formula  space group  case  functional  remark  result
trirutile NiTa2O6  -  substitutional calcium on the tantalum site, sublattice concentration 1/8  PBEsol  doubtful  calculated gap between filled and empty levels 0.064 eV
LiTaO3  P-1  N substituting for O (site 2 of 3), 1 in 18  r2SCAN0  -  calculated gap between filled and empty levels 3.661 eV; net spin moment of the cell 1 μB; largest spin moment on one atom 0.691 μB
Ba-Zn-Bi compound Ba2ZnBi2  C2/c  substitutional tin on the bismuth site, sublattice concentration 1/12  PBEsol  -  calculated gap between filled and empty levels 0.000 eV
GaAlAsSb  P-4m2  neutral Sb-on-Al antisite (next to 4 As), 32-atom cell  HSE06  -  calculated gap between filled and empty levels 0.000 eV
Sn3Ge3Si2  Pm  substitutional indium on the tin site (next to 1 Ge, 1 Si and 2 Sn), sublattice concentration 1/12  r2SCAN+SOC  -  calculated gap between filled and empty levels 0.000 eV
Sn3Ge11Si2  P3m1  substitutional carbon on the germanium site (site 8 of 11), sublattice concentration 1/33  LDA  -  calculated gap between filled and empty levels 0.000 eV
Ga3Al2BAs6  P3m1  neutral gallium-on-arsenic antisite (site 5 of 6), calculated in a cell of 48 atoms  PBEsol  -  calculated gap between filled and empty levels 0.000 eV
Ge11SiC4  Pm  neutral vacancy on the germanium sublattice (site 7 of 11), calculated in a cell of 48 atoms  HSE06  -  calculated gap between filled and empty levels 0.000 eV